First-principles data

formula  symmetry  system  theory  result
Sb2Te3  -  Sb knock-on, tetradymite structure, primary knock-on atom coordinated by 6 Te, 140-atom simulation cell at 0 K with the r2SCAN+rVV10 lattice, Miller-Bravais recoil direction [-0.38 -0.62 1 0.15], 31° from the nearest bond direction, straight-line path passing 1.5 Å from the Te atom 2.6 Å ahead, single 7.57 eV recoil event  r2SCAN molecular dynamics  time of maximum potential energy 191.2 fs; distance between the recoiling atom and its original site at the time of maximum PE 2.49 Å; closest approach between any two antimony atoms in the cell 3.18 Å; closest approach between any antimony atom and any tellurium atom in the cell 2.28 Å; closest approach between any two tellurium atoms in the cell 2.42 Å
SiC  P63mc  recoiling C atom, 4H polytype, on one of the polytype's inequivalent sites, bonded to 4 Si, 192-atom cell at 0 K, kicked along [0.45 0.55 -1 0.12], 26° from pointing at a bonded neighbour, on a line that passes 0.8 Å from the C atom 3.0 Å ahead, one trajectory after a recoil of 51.4 eV  r2SCAN molecular dynamics  time of maximum potential energy 59.7 fs; distance between the recoiling atom and its original site at the time of maximum PE 3.00 Å; closest approach between any two carbon atoms in the cell 1.23 Å; closest approach between any carbon atom and any silicon atom in the cell 1.14 Å; closest approach between any two silicon atoms in the cell 1.90 Å